Simulation summary

SrZrO3 (Pnma) was studied in r2SCAN, where its electron mass (along b) equals 0.59 m_e, its electron mass (along a) equals 0.97 m_e and its electron mass (along c) equals 1.0 m_e.